Calculated properties

[TASK on r²SCAN+rVV10 geometries] 2H-MoS2 (P63/mmc) with N on 1.56% of the S sites (5.8×10²⁰ cm⁻³), bulk layered crystal, periodic array of neutral dopants, at the undoped r2SCAN+rVV10 lattice, no spin-orbit coupling (remark: not checked against measurements): fraction of spectral weight remaining in the unfolded band at the Fermi surface (FS) = 50 %, N-projected weight of the band at EF = 10 %, contribution of the replaced host atom to the band at the Fermi surface before doping = 0.5 %
[HSE06 on r²SCAN geometries] bulk BAs (F-43m) in which Mg substitutes for 3.12% of the B (N_Mg = 1.1×10²¹ cm⁻³), periodic array of neutral dopants, at the undoped r2SCAN lattice, no spin-orbit coupling (remark: not checked against measurements): fraction of spectral weight remaining in the unfolded band at the Fermi surface (FS) = 64 %, Mg-projected weight of the band at EF = 2.8 %, contribution of the replaced host atom to the band at the Fermi surface before doping = 1.4 %
[LAK on r²SCAN geometries] cubic ZnS (F-43m) with Cl on 6.25% of the S sites (1.6×10²¹ cm⁻³), periodic array of neutral dopants, at the undoped r2SCAN lattice, no spin-orbit coupling (remark: not checked against measurements): fraction of spectral weight remaining in the unfolded band at the Fermi surface (FS) = 67 %, Cl-projected weight of the band at EF = 6.5 %, contribution of the replaced host atom to the band at the Fermi surface before doping = 3.3 %
[TASK on r²SCAN geometries] cubic ZnS (F-43m) with Br/(Br+S) = 6.25% (1.6×10²¹ cm⁻³), periodic array of neutral dopants, at the undoped r2SCAN lattice, no spin-orbit coupling (remark: not checked against measurements): fraction of spectral weight remaining in the unfolded band at the Fermi surface (FS) = 67 %, Br-projected weight of the band at EF = 0.8 %, contribution of the replaced host atom to the band at the Fermi surface before doping = 3.2 %
[LAK on r²SCAN geometries] cubic BN (F-43m) with C/(C+N) = 6.25% (5.3×10²¹ cm⁻³), periodic array of neutral dopants, at the undoped r2SCAN lattice, no spin-orbit coupling (remark: not checked against measurements): fraction of spectral weight remaining in the unfolded band at the Fermi surface (FS) = 65 %, C-projected weight of the band at EF = 18 %, contribution of the replaced host atom to the band at the Fermi surface before doping = 5.1 %
[r²SCAN] Si3Ge in the P-4m2 structure with 1.04% substitution of Si by Tl (3.8×10²⁰ cm⁻³), ordered alloy, periodic array of neutral dopants, site beside 2 Si and 2 Ge, at the undoped r2SCAN lattice, site symmetry mm2, no spin-orbit coupling (remark: not checked against measurements; another form is close in energy, and other methods may prefer it): fraction of spectral weight remaining in the unfolded band at the Fermi surface (FS) = 65 %, Tl-projected weight of the band at EF = 8.6 %, contribution of the replaced host atom to the band at the Fermi surface before doping = 0.7 %